First-principles data

Zn2MgO3 (Cm), under biaxial strain of +2% in the (010) plane, other dimensions fixed
functional: PBE
hole effective mass (harmonic mean over directions): 0.673 m_e
strain energy: 7.661 meV/atom
average in-plane stress (σ_xx + σ_yy)/2 (tensile > 0): 5.096 GPa

LuGaO3 (R32)
functional: PBEsol
hole effective mass (harmonic mean over directions): 1.942 m_e

AlGaInAs3 (Fdd2)
functional: PBE+D3(BJ)
hole effective mass (harmonic mean over directions): 0.117 m_e

HfZrSr2O6 (P4/mcc)
functional: PBE
remark: doubtful
hole effective mass (harmonic mean over directions): 2.529 m_e

CdSn3O4 (P4mm)
functional: LDA
hole effective mass (harmonic mean over directions): 0.950 m_e

Al2GaInAsP2Sb (Pm), +2.25% [001]/[010] shear strain
functional: MS2
hole effective mass (harmonic mean over directions): 0.230 m_e

ZnK4P2 (R-3m), +1.5% [0001]/[1-100] shear strain
functional: PBE
remark: doubtful
hole effective mass (harmonic mean over directions): 2.519 m_e

Al2InSc2N5 (I4/mmm), uniaxially strained by -1% along [001]
functional: r2SCAN
hole effective mass (harmonic mean over directions): 0.385 m_e